1. TiHfSc (space group Cmcm, #63): r2SCAN meta-GGA R at λ = 450 nm 53 %, R at λ = 550 nm 56 %, R at λ = 633 nm 56 %, R at λ = 650 nm 54 %
2. GaIn4Ba (space group Cmcm, #63): r2SCAN meta-GGA R at λ = 450 nm 69 %, R at λ = 550 nm 70 %, R at λ = 633 nm 72 %, R at λ = 650 nm 72 %
3. OsMoTa6 (space group I4/mmm, #139): r2SCAN meta-GGA R at λ = 450 nm 51 %, R at λ = 550 nm 50 %, R at λ = 633 nm 57 %, R at λ = 650 nm 58 %
4. MgPtCuAl (space group F-43m): r2SCAN meta-GGA R at λ = 450 nm 48 %, R at λ = 550 nm 43 %, R at λ = 633 nm 74 %, R at λ = 650 nm 78 %
5. NiHo2As2 (space group P63/mmc, #194): r2SCAN meta-GGA R at λ = 450 nm 38 %, R at λ = 550 nm 41 %, R at λ = 633 nm 41 %, R at λ = 650 nm 40 %
6. TiTaMo (space group C2/m): r2SCAN meta-GGA R at λ = 450 nm 52 %, R at λ = 550 nm 54 %, R at λ = 633 nm 57 %, R at λ = 650 nm 58 %
7. Ba2CuSi (space group Amm2): r2SCAN meta-GGA R at λ = 450 nm 45 %, R at λ = 550 nm 44 %, R at λ = 633 nm 44 %, R at λ = 650 nm 45 %
8. Ca3Zn4Ga2 (space group C2/m): r2SCAN meta-GGA R at λ = 450 nm 54 %, R at λ = 550 nm 64 %, R at λ = 633 nm 72 %, R at λ = 650 nm 72 %
9. Fe3Mo2B2 (space group Cmmm, #65): r2SCAN meta-GGA R at λ = 450 nm 52 %, R at λ = 550 nm 55 %, R at λ = 633 nm 56 %, R at λ = 650 nm 57 %
10. ZnAu3Pd4 (space group I4/mmm, #139): r2SCAN meta-GGA R at λ = 450 nm 54 %, R at λ = 550 nm 60 %, R at λ = 633 nm 63 %, R at λ = 650 nm 64 %
11. ZnNiV (space group I4mm, #107): r2SCAN meta-GGA R at λ = 450 nm 55 %, R at λ = 550 nm 55 %, R at λ = 633 nm 52 %, R at λ = 650 nm 53 %
12. ZnLa7 (space group Fm-3m, #225): r2SCAN meta-GGA R at λ = 450 nm 77 %, R at λ = 550 nm 76 %, R at λ = 633 nm 76 %, R at λ = 650 nm 76 %
13. Au5Ag2Sb (space group Cmmm, #65): r2SCAN meta-GGA R at λ = 450 nm 59 %, R at λ = 550 nm 69 %, R at λ = 633 nm 74 %, R at λ = 650 nm 75 %
14. hcp Tm (space group P63/mmc): r2SCAN meta-GGA R at λ = 450 nm 53 %, R at λ = 550 nm 54 %, R at λ = 633 nm 50 %, R at λ = 650 nm 50 %
15. Au5Zr4Mg (space group P4/mmm, #123): r2SCAN meta-GGA R at λ = 450 nm 44 %, R at λ = 550 nm 49 %, R at λ = 633 nm 56 %, R at λ = 650 nm 58 %
16. ScMn2Sr3O9 (space group P-3m1, #164): r²SCAN+U R at λ = 450 nm 22 %, R at λ = 550 nm 22 %, R at λ = 633 nm 17 %, R at λ = 650 nm 16 %
17. Mg2BaGe2 (space group I4/mmm, #139): r2SCAN meta-GGA R at λ = 450 nm 50 %, R at λ = 550 nm 48 %, R at λ = 633 nm 48 %, R at λ = 650 nm 49 %
18. Hg2Nd (space group P6/mmm, #191): r2SCAN meta-GGA R at λ = 450 nm 48 %, R at λ = 550 nm 53 %, R at λ = 633 nm 59 %, R at λ = 650 nm 59 %
19. NiTi2Sb (space group P21/m, #11): r2SCAN meta-GGA R at λ = 450 nm 49 %, R at λ = 550 nm 51 %, R at λ = 633 nm 51 %, R at λ = 650 nm 51 %
20. Sn3Au7Y3 (space group P63/m, #176): r2SCAN meta-GGA R at λ = 450 nm 53 %, R at λ = 550 nm 54 %, R at λ = 633 nm 58 %, R at λ = 650 nm 59 %
21. NiTa4B (space group P4/mcc, #124): r2SCAN meta-GGA R at λ = 450 nm 51 %, R at λ = 550 nm 54 %, R at λ = 633 nm 59 %, R at λ = 650 nm 59 %
22. Ta2CSe2 (space group R-3m, #166): r²SCAN+rVV10 R at λ = 450 nm 31 %, R at λ = 550 nm 31 %, R at λ = 633 nm 43 %, R at λ = 650 nm 43 %
23. AuPtPd2 (space group R-3m, #166): r2SCAN meta-GGA R at λ = 450 nm 65 %, R at λ = 550 nm 68 %, R at λ = 633 nm 70 %, R at λ = 650 nm 71 %
24. InRhLi2 (space group F-43m, #216): r2SCAN meta-GGA R at λ = 450 nm 55 %, R at λ = 550 nm 64 %, R at λ = 633 nm 68 %, R at λ = 650 nm 69 %